Compound, Space group, Theory, Result, experiment
BiScN2, R-3m, r2SCAN+rVV10, density 8.44 g/cm³; energy above competing phases 506 meV/atom; cohesive energy 4.72 eV/atom, -
Pr2Rh2Cd, P4/mbm, r2SCAN+rVV10, density 8.84 g/cm³; energy above competing phases 34 meV/atom; states at Fermi level 0.69 per eV per atom, -
NiAs-type VP, -, DFT (r2SCAN), density 4.86 g/cm³; energy above competing phases -69 meV/atom; cohesive energy 4.95 eV/atom; states at Fermi level 0.38 per eV per atom, density = 4.7 g/cm³ (hexagonal)
BaPt2Bi2, P2_1/m, r2SCAN+rVV10, density 12.09 g/cm³; energy above competing phases -41 meV/atom; cohesive energy 4.60 eV/atom; states at Fermi level 0.51 per eV per atom, -
TbAlGeTe, P3m1, DFT (r2SCAN), density 6.03 g/cm³; energy above competing phases 40 meV/atom, -
ReFeP, Pnma, r2SCAN+rVV10, density 13.09 g/cm³; energy above competing phases 42 meV/atom; cohesive energy 5.78 eV/atom; states at Fermi level 0.27 per eV per atom, -
Sr4Sb2O, I4mm, DFT (r2SCAN), density 4.72 g/cm³; energy above competing phases -72 meV/atom; cohesive energy 3.98 eV/atom, -
Ge2AsP3, Pnma, DFT (r2SCAN), density 3.63 g/cm³; cohesive energy 3.47 eV/atom, -
Sr3GaN3, P6_3/m, DFT (r2SCAN), density 4.64 g/cm³; energy above competing phases -30 meV/atom; cohesive energy 4.03 eV/atom, "density = 4.616 g/cm³ (hexagonal, 235 K, X-ray density)"
Cs2NaAlSb2, Ibam, DFT (r2SCAN), density 4.13 g/cm³; energy above competing phases -64 meV/atom; cohesive energy 2.49 eV/atom, -
LuSi3, Cmcm, r2SCAN+rVV10, density 6.09 g/cm³; energy above competing phases 96 meV/atom; cohesive energy 5.11 eV/atom; states at Fermi level 0.29 per eV per atom, -
LiSn(CN2)N, R3m, DFT (r2SCAN), density 4.29 g/cm³; energy above competing phases 137 meV/atom; cohesive energy 4.66 eV/atom, -
Mg2TiO4, Cmmm, DFT (r2SCAN), density 3.55 g/cm³; energy above competing phases 79 meV/atom; cohesive energy 5.87 eV/atom, "Mg2TiO4 (cubic, Fd-3m): density = 3520 kg/m³"
Tl2SBr6, Fm-3m, r2SCAN+rVV10, density 5.84 g/cm³; energy above competing phases 68 meV/atom; cohesive energy 2.30 eV/atom, -
Sn2TeI2, R-3m, r2SCAN+rVV10, density 5.54 g/cm³; energy above competing phases 13 meV/atom; cohesive energy 2.88 eV/atom, -
NiSe6I2, P-1, r2SCAN+rVV10, density 5.23 g/cm³; energy above competing phases 47 meV/atom; cohesive energy 2.74 eV/atom, -
MgGa, Pmma, DFT (r2SCAN), density 4.22 g/cm³; energy above competing phases 46 meV/atom; cohesive energy 2.40 eV/atom; states at Fermi level 0.33 per eV per atom, -
Na3Al2As3, Pmmn, DFT (r2SCAN), density 3.25 g/cm³; energy above competing phases 24 meV/atom; cohesive energy 3.01 eV/atom, -
Hg3AsS4Cl, P63mc, vdW-DF3-opt2, density 6.40 g/cm³; energy above competing phases 4 meV/atom, -
MgSc6S8, R3m, DFT (r2SCAN), density 3.24 g/cm³; energy above competing phases 20 meV/atom; cohesive energy 5.41 eV/atom; states at Fermi level 0.29 per eV per atom, -
CeThO4, P4/mmm, DFT (r2SCAN), density 8.60 g/cm³; energy above competing phases 9 meV/atom; cohesive energy 7.49 eV/atom, -
SiH, Pnma, DFT (r2SCAN), density 1.58 g/cm³; energy above competing phases 45 meV/atom; cohesive energy 3.46 eV/atom, -
TlBiSe2, R3m, r2SCAN+rVV10, density 7.98 g/cm³; energy above competing phases 14 meV/atom; cohesive energy 3.07 eV/atom, -
BeAl2S4, I-4, DFT (r2SCAN), density 2.37 g/cm³; energy above competing phases 8 meV/atom; cohesive energy 4.50 eV/atom, -